Within binary-encounter-Bethe (BEB) theory on Hartree-Fock orbitals with an ωB97M-V threshold, gaseous Ga(O)H (name: hydridooxogallium) (remark: not checked against measurements) is found to have a maximum total electron ionization cross section σ_max of 5.38 Å² and an electron energy at the peak of the ionisation cross section of 81 eV.